Simulation summary

- bare W(110) vs. a-SiO2 (4.1 OH/nm²), initial uptake of tetrakis(ethylmethylamido)hafnium after the inhibitor acetylacetone (enol) (100 Pa; a full layer wherever it stays), precursor pressure at the surface 10 Pa: transition-state theory on optB88-vdW//r2SCAN+rVV10 (no better than guessing on published processes) (remark: r2SCAN+rVV10 missed its lab check on sticking probabilities; first steps on ideal surfaces, not a film's selectivity; one patch of a glass that a learned potential made; the slab has a lower form; this approach missed its lab check on selectivity; uptake on SiO2 may be too high) log10 of the uptake rate ratio of W(110) to SiO2 at 150 °C -23.2, log10 of the uptake rate ratio of W(110) to SiO2 at 250 °C -20.9, log10 of the uptake rate ratio of W(110) to SiO2 at 350 °C -19.3